Computed values

With RPBE on r2SCAN geometries, we obtain for Si on Ta's site in amorphous TaC (mean over sites) (remark: not checked against measurements; a learned potential made the glass) a substitution energy (against bulk Si and bulk Ta) of 2.56 eV.

Calculations on Ir(100) with one Ir atom 3.8 Å below the surface replaced by Co with rev-vdW-DF2 (remark: this method missed its lab check on pure metals; the real surface reconstructs, unlike this one) yield a substitution energy (Co taken from ferromagnetic solid Co, Ir returned to solid Ir) of 0.20 eV.

Calculations on Pt substituting for one Si atom in the top layer of the Co/Si-terminated CoSi(100) surface with BEEF-vdW on rescaled rev-vdW-DF2 geometries (remark: the same calculation in rev-vdW-DF2 missed its lab check on pure metals; the clean slab may be magnetic) yield a substitution energy (Pt taken from solid Pt, Si returned to solid Si) of 1.26 eV.

Calculations on the Al3Sc(111) slab with one As atom substituted at the Sc site 2.6 Å below its Al/Sc-terminated surface (As moves off-site on relaxation) with BEEF-vdW on rescaled rev-vdW-DF2 geometries (remark: the same calculation in rev-vdW-DF2 missed its lab check on pure metals) yield a substitution energy (As taken from gaseous AsH3 minus 3/2 H2, Sc returned to solid Sc) of 1.63 eV and a segregation energy (from the like site 4.9 Å deep, negative if this site is favored) of -0.72 eV.